According to HSE06, Zr$_{3}$PoCl$_{7}$ (P1, no. 1) has a calculated minimum direct energy gap of 1.20 eV and a bandgap calculated with spin–orbit coupling (SOC) of 1.11 eV.
At the HSE06 level, LiGeN (P6$_{3}$mc, no. 186) shows a calculated minimum direct energy gap of 3.15 eV and a bandgap calculated with spin–orbit coupling (SOC) of 2.21 eV.
At the HSE06 level, Sr$_{4}$Sb$_{6}$O$_{19}$ (I23, no. 197) shows a calculated minimum direct energy gap of 3.43 eV, a bandgap calculated with spin–orbit coupling (SOC) of 3.43 eV and a calculated E$_{g}$^dir (with SOC) of 3.43 eV.
According to HSE06, Ba2MnTeSe2 (Pnma) has a calculated minimum direct energy gap of 2.21 eV and a bandgap calculated with spin–orbit coupling (SOC) of 2.14 eV.